DFT results

Within r²SCAN+rVV10, ZrHfMg₂Dy₄O₁₂ [P1̄] is found to have an E_f of -3.73 eV per atom.

Within r²SCAN+rVV10, Cs₃SbTe₄ [Pnma] is found to have an average volume per atom of 46.9 Å^3/atom.

Within PBE0, zircon (ZrSiO₄) is found to have a static relative permittivity of 12.0. Measurements on ZrSiO4 (I41/amd) find a static permittivity of 12.5 (zircon).

PdRe2O8 [C2/c] was studied in vdW-DF3-opt2, where its average volume per atom equals 15.8 Å^3/atom.

Within r²SCAN+rVV10, Zr4AlC3 [P63/mmc] is found to have a width of the hyperbolic energy window of 0.00 eV, a chroma of 3, a color coordinate L* of 74, an a* value of 3, a yellowness (b*) of 2 and a smallest principal plasma frequency ħω_p of 1.63 eV.

Be₄Ni₃Co [Im3̄m] (spin-orbit: if heavy) was studied in r²SCAN, where its 300 K resistivity of 8-nm-wide square nanowires from r2SCAN, corrected for spin-orbit interaction where applicable equals 28.2 μΩ-cm.

Within r²SCAN, LaGeAsO₆ [P6̄c2] is found to have an E_f of -2.31 eV per atom.

L10 NiCo [P4/mmm] was studied in r²SCAN, where its shear modulus G equals 91 GPa and its tensile modulus equals 240 GPa. Measurements on NiCo (fcc, Fm-3m) find a shear modulus of 69.6 GPa and a Young's modulus of 183.4 GPa (tensile test).

Y2MoO6 [C2/c] was studied in r²SCAN, where its crystallographic density Dx equals 5.35 g/cm^3, its decomposition energy ΔEd (compound minus competing phases) equals -42 meV atom⁻¹ and its cohesive energy per atom equals 6.64 eV per atom.

3R-tungsten(IV) sulfide was studied in r²SCAN+rVV10, where its lattice thermal conductivity along the most conductive direction at 300 K (BTE, r2SCAN) equals 197.72 W/m-K and its κL enhancement of the isotopically pure crystal over natural abundance at 300 K in r2SCAN with van der Waals interactions equals 35.6 %.

Al₂GaLiO₅ [Ima2] was studied in r²SCAN, where its compression modulus equals 125 GPa.

Within r²SCAN+rVV10, HgCd2ZnSe4 [I-42m] is found to have a compression modulus of 57 GPa.